First-principles data

Task: estimate the r²SCAN result for a Sc4O(0 1 0) slab in Cmce, No. 64.
Answer: specific surface energy 1.31 J/m^2

Task: estimate the HSE result for MoGe2P6 in P-1, No. 2.
Answer: computed direct band gap 0.87 eV

Q: What does r²SCAN give for Co2Zn3 in P4132, No. 213?
A: The modulus of rigidity (G) is 61 GPa and the Young's modulus E is 159 GPa.

Q: What does r²SCAN give for CaC2As2 in Pm, No. 6?
A: The formation energy per atom is -0.48 eV per atom.

Q: What does r²SCAN give for SrCu2Sn2Bi4 in P1, No. 1?
A: The formation energy per atom is -0.20 eV per atom.

Q: What does r2SCAN+U give for AgFe4F14 in P21/c, No. 14?
A: The maximum altermagnetic spin splitting is 0.29 eV, the mean altermagnetic band splitting is 0.101 eV and the energy gain of the most stable altermagnetic configuration over the lowest non-altermagnetic one is 7.8 meV per magnetic atom.

Task: estimate the r²SCAN result for L21 Ni2ZnGe.
Answer: volumetric mass density 8.99 g/cm^3, energy relative to the most stable decomposition products 49 meV atom⁻¹, crystal binding energy relative to isolated atoms 3.87 eV per atom and DOS at EF 0.44 per eV per atom

Task: estimate the r2SCAN+U+rVV10 result for Bi2NiHfO6 in R3, No. 146.
Answer: largest local moment 1.70 μ_B, saturation magnetisation μ_0M_s 0.00 T and energy of the lowest non-ferromagnetic order relative to the ferromagnetic state -1 meV per magnetic atom